Simulation summary

[HSE06 on r²SCAN geometries] InGaZnO4 (R3m) with Sb on 11.1% of the Zn sites (1.4×10²¹ cm⁻³), crystal with Ga and Zn in separate layers, periodic array of neutral dopants, at the undoped r2SCAN lattice, site symmetry m, no spin-orbit coupling (remark: not checked against measurements; another form is close in energy, and other methods may prefer it): electron Fermi energy referenced to the conduction band edge = 0.963 eV